bazirite (BaZrSi3O9): calculated and measured properties

Lattice constant a
- calculated, PBE: 6.847 Å
- measured: 6.755 Å (benitoite structure, X-ray powder diffraction)